* CuTaRuCo5 (Pmm2, orthorhombic): MACE-MPA-0 (machine-learned potential) lowest optical phonon at the zone centre (negative if imaginary) 93.61 cm⁻¹